Within HSE06, the Al_Sn defect (site 1 of 2) in SnGe4 [Cm, monoclinic] (1 in 6) is found to have a substitutional energy of 0.1 eV.